Calculated properties

We ran LDA on the (101̄0) facet of Hf₂ZnC in P6₃/mmc (8.4 Å slab) (remark: doubtful: it includes the strain energy of another functional's geometry) and found that its surface energy per unit area is 2.40 J m⁻². When the (001) surface of AgCu3In in P-1 (18.2 Å film) is calculated with PET-OMat-S (machine-learned potential), the surface energy per unit area is 0.85 J m⁻². We ran OFR2 on the (100) facet of HfWO₄ in Cmmm (13.5 Å slab) (remark: doubtful: it includes the strain energy of another functional's geometry) and found that its surface energy per unit area is 0.96 J m⁻². When the (10-10) surface of SrIrZn2 in P63/mmc (3.7 Å film) is calculated with r2SCAN, the surface energy per unit area is 1.11 J m⁻². We ran optPBE-vdW on the (112̄0) facet of Ca₂LuSbO₆ in R3̄ (8.6 Å slab) (remark: doubtful: it includes the strain energy of another functional's geometry) and found that its surface energy per unit area is 1.33 J m⁻². We ran LDA (VWN) on the (101̄0) facet of MgGdAg in P6̄2m (13.2 Å slab) (remark: not the ground state; doubtful: it includes the strain energy of another functional's geometry) and found that its surface energy per unit area is 1.23 J m⁻². When the (001) facet of YBiO₄ in P2/c (8.2 Å slab) is calculated with SevenNet-0+D3(BJ) (machine-learned potential), the surface energy per unit area is 1.24 J m⁻². When the (10-10) surface of Sr6ZnBi2 in P-62m (7.6 Å film) is calculated with LDA (remark: doubtful: it includes the strain energy of another functional's geometry), the surface energy per unit area is 0.66 J m⁻². We ran r2SCAN+D3(BJ)-ATM on the (001) surface of Sc4In2O in I4/mmm (15.1 Å film) and found that its surface energy per unit area is 0.92 J m⁻². We ran PBEsol on the (110) facet of Cu₂HgSiS₂Se₂ in Fmm2 (13.9 Å slab) and found that its surface energy per unit area is 0.54 J m⁻². When the (112̄0) facet of Zr₂Se in P6₃/mmc (3.5 Å slab) is calculated with HISS (remark: doubtful: it includes the strain energy of another functional's geometry), the surface energy per unit area is 1.54 J m⁻². We ran PBEsol on the (001) facet of Ta₂WMo₈ in C2/m (20.5 Å slab) and found that its surface energy per unit area is 3.62 J m⁻². We ran PBEsol on the (112̄0) facet of Ba₂CuZn in R3m (6.7 Å slab) and found that its surface energy per unit area is 0.57 J m⁻². We ran HSE06 on the (100) surface of Ta4Pt in I4/m (3.5 Å film) (remark: doubtful: it includes the strain energy of another functional's geometry) and found that its surface energy per unit area is 2.49 J m⁻². We ran MACE-MPA-0 (machine-learned potential) on the (010) facet of MgLa₂Co₂ in Immm (11.4 Å slab) and found that its surface energy per unit area is 0.78 J m⁻². We ran r2SCAN on the (001) facet of Ca₃InGa in Cmcm (7.9 Å slab) and found that its surface energy per unit area is 0.67 J m⁻².